H-covered GaN(0001) surface with (2×2) periodicity and N adatoms, neutral Ge atom on Ga's site, A = 1.05 nm² per surface cell | r²SCAN+rVV10 (remark: the polar slab has an unscreened field) | Bader charge of the Ge atom (in the top atomic layer (a covered site)): 1.92 e | Bader charge of the Ge atom (in the top atomic layer (a site that bears an adatom)): 1.46 e | Bader charge of the Ge atom (in the third atomic layer): 2.08 e | Bader charge of the Ge atom (in the fifth atomic layer): 2.06 e